Computed values

Calculations on O atoms dispersed at random in the lattice interstices of cubic CoAl (cobalt monoaluminide) (No. 221) (defect-to-lattice-site ratio 6.1:100, initial spin moments aligned parallel, no thermal displacements, directional average) with LDA + Kubo-Greenwood on PBEsol geometries (remark: not checked against measurements; the interstitials may not be on their most stable site; another site could change it twofold or more; not fully relaxed) yield a residual resistivity of one spin channel alone (spin parallel to the starting moments) of 330 μΩ cm and a residual resistivity of one spin channel alone (spin antiparallel to the starting moments) of 330 μΩ cm.
With r²SCAN + Kubo-Greenwood on PBEsol geometries, we obtain for random substitution of aluminum by niobium in cubic NiAl (nickel monoaluminide) (No. 221) (11.8 per 100 lattice sites, i.e. 24% of the Al sublattice, ferromagnetic initialization, static lattice, directionally averaged) (remark: this functional tends to overestimate metals' moments) a residual resistivity of one spin channel alone (spin parallel to the starting moments) of 230 μΩ cm and a residual resistivity of one spin channel alone (spin antiparallel to the starting moments) of 220 μΩ cm.
Calculations on antisite disorder in TiSi (Pnma) (long-range order parameter 0.90, where 1 is ordered and 0 random, begun with parallel moments, atoms at rest, averaged over directions) with LDA + Kubo-Greenwood on PBEsol geometries (remark: not checked against measurements; may be somewhat high, as the method gives the perfect crystal a resistivity too; the host has few or slow carriers, so it may be off severalfold; relaxed without spin) yield a residual resistivity of one spin channel alone (spin parallel to the starting moments) of 340 μΩ cm and a residual resistivity of one spin channel alone (spin antiparallel to the starting moments) of 340 μΩ cm.
Calculations on random substitution of silicon by cobalt in cubic CoSi<sub>2</sub> (cobalt disilicide) (No. 225) (2.9 per 100 lattice sites, i.e. 4% of the Si sublattice, ferromagnetic initialization, static lattice, directionally averaged) with PBEsol + Kubo-Greenwood yield a residual resistivity of one spin channel alone (spin parallel to the starting moments) of 120 μΩ cm and a residual resistivity of one spin channel alone (spin antiparallel to the starting moments) of 170 μΩ cm.
Calculations on non-crystalline Co<sub>20</sub>Si<sub>80</sub> (liquid-quenched, ferromagnetic initialisation, clamped nuclei) with PBEsol + Kubo-Greenwood (remark: this method missed its lab check on glasses; such Si-rich glasses come out far too low; not fully relaxed; a learned potential made the glass) yield a residual resistivity of one spin channel alone (spin parallel to the starting moments) of 390 μΩ cm and a residual resistivity of one spin channel alone (spin antiparallel to the starting moments) of 390 μΩ cm.